HfO2 (Pca21), Ti on Hf's site next to a vacancy of O, charge -2, spin 1, on the O site with 4 Hf at a mean 2.18 Å, about C1 symmetry, nucleus: Hf with 6 O at 2.03 to 2.23 Å, 3.72 Å from the atom with the most spin by PBEsol on HSE06 geometries (remark: hardly checked against measurements for such a metal; the electron may be partly the host's own; the isotropic part lacks core polarization) → isotropic ¹⁷⁷Hf hyperfine coupling a 7.20 MHz, axial ¹⁷⁷Hf hyperfine coupling b (A∥ = a + 2b) 0.90 MHz